According to r2SCAN+rVV10, W adatom on a free-standing 1T-HfS2 monolayer containing a single top-layer S vacancy (where it lands from below) (remark: this method missed its lab check) has a height above the sheet's mid-plane of -1.79 Å.
At the DFT (r2SCAN) level, Ga migration by the interstitial mechanism in monoclinic ZrO2 [P21/c] (path: the lowest for long-range travel along one line, charge +1) (remark: a rival form or path lies close; not checked against measurements) shows a migration barrier at a hydrostatic volume change of -1.5% of 2.819 eV, a migration barrier at a hydrostatic volume change of +1.5% of 2.510 eV, a migration barrier at +2% biaxial strain in the (001) plane of 2.655 eV, a migration barrier at -1% strain under uniaxial stress along [100] of 2.600 eV and a migration barrier at +1% strain under uniaxial stress along [100] of 2.719 eV.
At the harmonic transition-state theory on rev-vdW-DF2 level, *BHCl → *BCl + *H over Ni(111) (remark: this method missed its lab check on barriers) shows a log10 of the backward rate constant in s⁻¹ (300 °C, per site at unit coverages) of 9.4.
At the r2SCAN-D4/SMD//B3LYP-D4 level, the reaction of the F⁻ anion with Sn(OH)2F–OSn(OH)3 (model compound for SnO2) that cleaves the Sn–O linkage in water (3 further explicit waters, etchant at 1 mol/L, a path on which the metal first binds the new group) (remark: this method missed its lab check; the metal has fewer neighbors than in many solids, so may react far more easily than its film; the metal may hold too few waters; ωB97M-V's barriers on metals are below measured ones; forms with a further bridge, which can be much lower, were left out) shows a Gibbs energy barrier at 25 °C (largest rise from the reactants or any minimum reached first) of 55.6 kJ/mol and a log10 of the Eyring rate per bond in s⁻¹ (25 °C, 1 mol/L of etchant) of 3.1.
At the r2SCAN on rescaled PBEsol geometries level, a free-standing 1.21 nm thick (100) film of Co [Fm-3m] (7 atomic layers) (remark: this method missed its lab check on elements' work functions) shows a work function of 4.34 eV.
According to r2SCAN-D4//ωB97X-D3(BJ), the gas-phase dissociation MnMe(CO)3 → Mn(CO)3 + CH3 (remark: not checked against measurements; the double hybrid and the other functionals disagree; a ground state's spin is unsure) has a bond dissociation energy at 0 K of 2.14 eV.
According to ωB97M-V/SMD//B3LYP-D4 with no outer waters, the uncharged aqueous species [RuO4] (tetrahedral, singlet) has an intrinsic atomic orbital charge on Ru of 2.08 e and a mean intrinsic atomic orbital charge per oxo ligand of -0.52 e.
According to r2SCAN+rVV10, ZrO2:Ba (Pca2₁, 6.25% cation-site substitution, 3.12% of O sites vacant for charge balance) ((001) film at 0% biaxial strain, one quasi-random Zr30Ba2O62 cell) has a mean Bader charge of Ba of 1.54 e, a mean Bader charge of Zr of 2.68 e and a mean Bader charge of O of -1.34 e.
At the hybrid DFT (HSE06) level, C_{i} in 3C-carborundum (3C polytype, charge +1, spin 1/2, about D2 symmetry, nucleus: C with 1 C at 1.31 Å and 2 Si at 1.83 Å, part of the defect and with the most spin, mean of 2 alike) shows an isotropic ¹³C hyperfine coupling a of 17.8 MHz, an axial ¹³C hyperfine coupling b (A∥ = a + 2b) of 39.5 MHz, a net spin on the atom (in its Voronoi cell) of 0.351 electrons, a net s spin on the atom (in its PAW sphere) of 0.009 electrons and a net p spin on the atom (in its PAW sphere) of 0.186 electrons.
According to PBEsol on HSE06 geometries, V_{Si} in zirconium orthosilicate [I4_1/amd, no. 141] (charge -1, spin 1/2, about C1 symmetry, nucleus: O with 1 O at 1.31 Å, part of the defect and with the most spin) (remark: the state is in doubt) has an isotropic ¹⁷O hyperfine coupling a of -29.4 MHz, an axial ¹⁷O hyperfine coupling b (A∥ = a + 2b) of -101 MHz, a quadrupole coupling eQVzz/h of ¹⁷O of 17.4 MHz and a net spin on the atom (in its Voronoi cell) of 0.598 electrons.
According to r2SCAN+rVV10, WF6 adsorbed on amorphous SiO2 with 4.1 F per nm² (coverage 0.69 per nm², intact) (remark: one small patch, and a learned potential made the glass; the surface is metastable, as it has a lower form) has a shortest nonbonded distance from adsorbate W to surface O of 3.76 Å and a largest change in W-F bond length on adsorption of -0.005 Å.
According to optB88-vdW//rev-vdW-DF2, SiFI3(ads) → SiFI2(ads) + I(ads) on Si-terminated Mo3Si(110) (remark: not checked against measurements) has a reaction energy (each species adsorbed separately) of -0.53 eV.